Calculated properties

* biaxially strained H-covered Si(001)-(2×1), ε = −1.5%, reaction SiH4(g) + H* → SiH3* + H2(g) (exchange with a surface group; the molecule's Si atom gives one of its own H atoms to the leaving group, and takes the surface's) at a surface Si atom, 2.29 nm² cell: transition-state theory on RPBE//r²SCAN+rVV10 (remark: not checked against measurements) log10 of the reaction rate per free site in s⁻¹ from the gas at 1 Torr and 400 °C -12.4, log10 of the reaction rate per free site in s⁻¹ from the gas at 1 Torr and 600 °C -8.2, log10 of the reaction rate per free site in s⁻¹ from the gas at 1 Torr and 800 °C -5.5, log10 of the reaction rate per free site in s⁻¹ from the gas at 1 Torr and 1000 °C -3.7